Calculated properties

When La₆MgSc₂ (space group C2/m, No. 12) is calculated with r2SCAN, the plasma frequency is 2.13 eV, the rms Fermi velocity is 2.10 ×10⁵ m/s, the resistivity times mean free path is 24.5 ×10⁻¹⁶ Ω m², the lowest plasma frequency is 1.59 eV, the highest plasma frequency is 2.81 eV and the resistivity times mean free path along best axis is 14.6 ×10⁻¹⁶ Ω m².